Calculated properties

When the 237Np Mössbauer spectrum of Rb4NaNp3O12 in I4/mmm is calculated with DFT (r2SCAN), the ⟨δ⟩ relative to NpAl<sub>2</sub> is -65 mm/s.

We ran DFT (r2SCAN) on the 237Np Mössbauer spectrum of LiNpO<sub>2</sub>(AsO<sub>4</sub>) in P-1, no. 2 and found that its ⟨δ⟩ relative to NpAl<sub>2</sub> is -50 mm/s.

When the 237Np Mössbauer spectrum of Rb<sub>3</sub>SrNp<sub>2</sub>O<sub>9</sub> in P3m1, no. 156 is calculated with DFT (r2SCAN), the ⟨δ⟩ relative to NpAl<sub>2</sub> is -69 mm/s.

When the 237Np Mössbauer spectrum of Rb<sub>2</sub>AcNp<sub>2</sub>O<sub>7</sub> in P2<sub>1</sub>, no. 4 is calculated with DFT (r2SCAN), the ⟨δ⟩ relative to NpAl<sub>2</sub> is -21 mm/s.